DFT results

When MoPdTaTi (space group P4mm) is calculated with SCAN, the density of states within about 0.2 eV of the Fermi level is 0.699 states/eV per atom and the mean Fermi velocity is 3.678 10⁵ m/s.

We ran DFT-PBEsol on Hf3Sn (space group Pm-3n) and found that its volume is 21.0 Å³ per atom.

When Au2EuMg2 (space group I4/mmm) is calculated with MACE-MPA-0 (machine-learned potential) (remark: without LO-TO splitting), the highest zone-center phonon frequency is 265 cm⁻¹.

When Ni2RhW (space group I4/mmm) ((100) biaxial strain, ε = -0.5%) is calculated with hybrid DFT (HSE06), the mean Fermi velocity is 4.870 10⁵ m/s.

When Cu2I6Te (space group R-3) is calculated with rVV10 (remark: without LO-TO splitting), the highest zone-center phonon frequency is 177 cm⁻¹.

When BeS2Sn (space group R-3m) (P = 1.5 GPa) is calculated with DFT-PBEsol, the density of states within about 0.2 eV of the Fermi level is 0.193 states/eV per atom and the mean Fermi velocity is 5.556 10⁵ m/s.

When Pb3SeTe2 (space group C2/c) is calculated with DFT-PBEsol, the formation energy is -0.42 eV per atom.

We ran DD-RSH-CAM on C3H6NSb (space group C2/c) (P = 4 GPa) and found that its theoretical band gap is 5.06 eV.